Computed values

- Sr3LaAl8Th4O24 in R32: r2SCAN+U crystallographic density Dx 7.42 g/cc, energy relative to competing phases 95 meV atom⁻¹, DOS at EF 0.32 per eV per atom
- Sr5Pt2Ag2Sb4Cl2 in R-3m: r²SCAN shear modulus 23 GPa, E-modulus 60 GPa
- Li2Si4O9 in P-1: r²SCAN atomic volume 12 Å³/atom
- AcRh₂Si₂ in P2₁/c: r²SCAN magnetic moment 0.0 μB per atom